crystal, symmetry, system, functional, result
Ga₃Nb₂Hf₃, "P6₃/mcm, no. 193", -, DFT (r2SCAN), DFT-r2SCAN CO adsorption energy -3.084 eV
GaAcO₃, "Pm-3m, no. 221", "neutral missing O atom, μ_O at the O-rich limit", DFT (r2SCAN), ΔEf 5.6 eV
Ti₆ON₂, "P-31m, no. 162", (2-1-12) surface plane, DFT (r2SCAN), E_vac − EF 3.1 eV
Sn₅Te₇, "C2/m, no. 12", -, r2SCAN+rVV10, V/N 32 Å³ per atom